DFT results

1. 7-cation-layer free-standing (0001) slab of hexagonal wurtzite ZnO (P63mc), 2×2 cell, with 2 × (OH⁻ added on the positive face and H⁺ added on the negative face), doped with 1 Mg for Zn per 36 Å² cell, dopants in the outermost cation layer at the polarization's positive face: r2SCAN+rVV10 (remark: not checked against measurements) mean Mg ECoN 4.9, average bond length d_avg at the Mg site 2.070 Å, average Bader charge on the magnesium atoms 1.69 e, mean bond-vector change far from the dopant atoms 0.00 Å